At the r2SCAN+rVV10 level, a full inhibitor layer of pyridine (bound by pyridine → C5H4N* + ½ H2) on bare cubic TaN(100), distorted (1.54 nm² cell, 5.2 molecules per nm²) (remark: its electronic state is in doubt; r2SCAN+rVV10's magnetism here may be an artefact) shows an average C-Ta distance in the surface bonds of 2.23 Å, an average N-Ta distance in the surface bonds of 2.22 Å, a mean fragment charge (Bader) for the largest adsorbed piece of a molecule of -0.66 e and a change in the cell's dipole moment from the uninhibited surface (positive if its positive end points outward) of 0.58 e Å.